SnCdK2Cl6 (No. 148) / HISS+SOC / volume 30 Å³ per atom
AuLaO (No. 129) / SevenNet-0 (machine-learned potential) / lowest optical phonon at the zone centre (negative if imaginary) 35.65 cm⁻¹
ordered AuIn0.5Ga0.5Te2 (No. 121), at the lattice parameters of Ag2InGaTe4 / WC / calculated band gap 0.0 eV
ZnRu2Ti3 (No. 123) / PET-OMAD-S (machine-learned potential) / volume 14 Å³ per atom
ordered ReSSe0.5Te0.5 (No. 156) / LAK (remark: doubtful: it includes the strain energy of another functional's geometry) / formation energy 0.0 eV per atom
MgBaS2 (No. 59) / DFT (LDA) / volume 24 Å³ per atom
Sn2Hf2O (No. 123) / DFT-r2SCAN / lowest optical phonon at the zone centre (negative if imaginary) 25.99 cm⁻¹
AlBaSiF (No. 129) / PET-MAD-S 1.6 (machine-learned potential) / shear modulus (Hill average) 32.19 GPa / Young's modulus (Hill average) 80.18 GPa / elastic constant C11 105.5 GPa / elastic constant C12 29.63 GPa / elastic constant C13 35.88 GPa / elastic constant C33 66.94 GPa